When lead in aluminum at 800 K is calculated with r2SCAN, the Gibbs energy of GB segregation is -0.914 eV, the E_seg at the most stable site is -1.320 eV and the change in crystal volume due to one solute atom is 16.913 Å3.

When lead in molybdenum at 650 K is calculated with r2SCAN, the Gibbs energy of GB segregation is -1.435 eV, the E_seg at the most stable site is -1.705 eV and the change in crystal volume due to one solute atom is 6.362 Å3.

We ran r2SCAN on Si in Rh at 700 K and found that its Gibbs energy of GB segregation is -0.777 eV, its E_seg at the most stable site is -0.989 eV and its change in crystal volume due to one solute atom is -1.770 Å3.

We ran r2SCAN on tin in tungsten at 550 K and found that its Gibbs energy of GB segregation is -1.556 eV, its E_seg at the most stable site is -1.823 eV and its change in crystal volume due to one solute atom is 3.566 Å3.

We ran r2SCAN on Tl in W at 900 K and found that its Gibbs energy of GB segregation is -1.833 eV, its E_seg at the most stable site is -2.277 eV and its change in crystal volume due to one solute atom is 4.899 Å3.

When Au in W at 450 K is calculated with r2SCAN, the Gibbs energy of GB segregation is -1.834 eV, the E_seg at the most stable site is -2.138 eV and the change in crystal volume due to one solute atom is 1.442 Å3.

We ran r2SCAN on Zn in Ag at 550 K and found that its Gibbs energy of GB segregation is -0.160 eV, its E_seg at the most stable site is -0.273 eV and its change in crystal volume due to one solute atom is -3.119 Å3.

When sodium in tungsten at 850 K is calculated with r2SCAN, the Gibbs energy of GB segregation is -1.221 eV, the E_seg at the most stable site is -1.445 eV and the change in crystal volume due to one solute atom is 0.799 Å3.

When Mg in W at 900 K is calculated with r2SCAN, the Gibbs energy of GB segregation is -0.726 eV, the E_seg at the most stable site is -0.927 eV and the change in crystal volume due to one solute atom is 0.286 Å3.

When palladium in tungsten at 400 K is calculated with r2SCAN, the Gibbs energy of GB segregation is -1.419 eV, the E_seg at the most stable site is -1.925 eV and the change in crystal volume due to one solute atom is -0.604 Å3.

We ran r2SCAN on magnesium in ruthenium at 550 K and found that its Gibbs energy of GB segregation is -0.638 eV, its E_seg at the most stable site is -0.757 eV and its change in crystal volume due to one solute atom is 2.430 Å3.

We ran r2SCAN on zinc in aluminum at 850 K and found that its Gibbs energy of GB segregation is -0.163 eV, its E_seg at the most stable site is -0.212 eV and its change in crystal volume due to one solute atom is -1.002 Å3.

When lanthanum in cobalt at 650 K is calculated with r2SCAN, the Gibbs energy of GB segregation is -2.860 eV, the E_seg at the most stable site is -3.333 eV and the change in crystal volume due to one solute atom is 16.453 Å3.

When Ge in Cu at 750 K is calculated with r2SCAN, the Gibbs energy of GB segregation is -0.381 eV, the E_seg at the most stable site is -0.565 eV and the change in crystal volume due to one solute atom is 3.679 Å3.

We ran r2SCAN on nickel in tantalum at 700 K and found that its Gibbs energy of GB segregation is -1.428 eV, its E_seg at the most stable site is -1.380 eV and its change in crystal volume due to one solute atom is -7.490 Å3.

When technetium in cobalt at 400 K is calculated with r2SCAN, the Gibbs energy of GB segregation is -0.425 eV, the E_seg at the most stable site is -0.774 eV and the change in crystal volume due to one solute atom is 4.369 Å3.

When palladium in platinum at 650 K is calculated with r2SCAN, the Gibbs energy of GB segregation is -0.023 eV, the E_seg at the most stable site is -0.053 eV and the change in crystal volume due to one solute atom is -0.528 Å3.

When barium in copper at 650 K is calculated with r2SCAN, the Gibbs energy of GB segregation is -2.260 eV, the E_seg at the most stable site is -2.828 eV and the change in crystal volume due to one solute atom is 25.429 Å3.

When Co in Mo at 700 K is calculated with r2SCAN, the Gibbs energy of GB segregation is -0.950 eV, the E_seg at the most stable site is -1.295 eV and the change in crystal volume due to one solute atom is -3.508 Å3.

When Tc in W at 400 K is calculated with r2SCAN, the Gibbs energy of GB segregation is -0.712 eV, the E_seg at the most stable site is -0.903 eV and the change in crystal volume due to one solute atom is -1.473 Å3.

We ran r2SCAN on fluorine in copper at 450 K and found that its Gibbs energy of GB segregation is -0.987 eV, its E_seg at the most stable site is -1.227 eV and its change in crystal volume due to one solute atom is 0.606 Å3.

We ran r2SCAN on Cl in Au at 400 K and found that its Gibbs energy of GB segregation is -0.531 eV, its E_seg at the most stable site is -0.638 eV and its change in crystal volume due to one solute atom is 5.056 Å3.

We ran r2SCAN on O in Ir at 800 K and found that its Gibbs energy of GB segregation is -1.238 eV, its E_seg at the most stable site is -1.461 eV and its change in crystal volume due to one solute atom is 0.693 Å3.

We ran r2SCAN on niobium in ruthenium at 600 K and found that its Gibbs energy of GB segregation is -0.311 eV, its E_seg at the most stable site is -0.391 eV and its change in crystal volume due to one solute atom is 4.008 Å3.

We ran r2SCAN on fluorine in tantalum at 750 K and found that its Gibbs energy of GB segregation is -1.276 eV, its E_seg at the most stable site is -1.185 eV and its change in crystal volume due to one solute atom is 9.694 Å3.

We ran r2SCAN on Te in Co at 800 K and found that its Gibbs energy of GB segregation is -1.029 eV, its E_seg at the most stable site is -1.197 eV and its change in crystal volume due to one solute atom is 9.048 Å3.

When P in Rh at 800 K is calculated with r2SCAN, the Gibbs energy of GB segregation is -1.445 eV, the E_seg at the most stable site is -1.975 eV and the change in crystal volume due to one solute atom is -1.779 Å3.

When lanthanum in silver at 500 K is calculated with r2SCAN, the Gibbs energy of GB segregation is -0.952 eV, the E_seg at the most stable site is -1.131 eV and the change in crystal volume due to one solute atom is 19.219 Å3.

When lithium in rhodium at 900 K is calculated with r2SCAN, the Gibbs energy of GB segregation is -0.223 eV, the E_seg at the most stable site is -0.276 eV and the change in crystal volume due to one solute atom is -1.896 Å3.

We ran r2SCAN on nitrogen in ruthenium at 400 K and found that its Gibbs energy of GB segregation is -1.233 eV, its E_seg at the most stable site is -2.051 eV and its change in crystal volume due to one solute atom is 8.052 Å3.

When boron in titanium at 800 K is calculated with r2SCAN, the Gibbs energy of GB segregation is -0.167 eV, the E_seg at the most stable site is -0.754 eV and the change in crystal volume due to one solute atom is 9.996 Å3.

When the Pt impurity in HCP Co at T = 800 K is calculated with r2SCAN, the Gibbs energy of GB segregation is -0.157 eV, the E_seg at the most stable site is -0.281 eV and the change in crystal volume due to one solute atom is 5.925 Å3.